Q: What does PET-MAD-S 1.6 (machine-learned potential) give for Zr₄CN₃ in R3̄m?
A: The volume is 12.4 Å³ per atom.

Q: What does rMS-RPBEl give for Mg₃SnSe₄ in I4̄2m?
A: The calculated band gap is 1.41 eV.